First-principles data

Sr2La2MgO4(O2)2 (space group C2/c) by HSE => highest vibration at Γ, without the longitudinal shift, in HSE06 954 cm⁻¹